Computed values

1. tetragonal PICl6 in No. 113, under 4 GPa pressure: rev-vdW-DF2 calculated band gap 2.1 eV
2. Hf3TeSeS4, two-dimensional (2D) nanosheet: HSE06@PBE calculated band gap 1.7 eV